First-principles data

Zr2TiPt2Ni in P21/m
functional: HSE06
remark: doubtful: it includes the strain energy of another functional's geometry
formation energy referenced to the P21/m phases of Ti3Pt2Ni and Zr3Pt2Ni: 16.18 meV per atom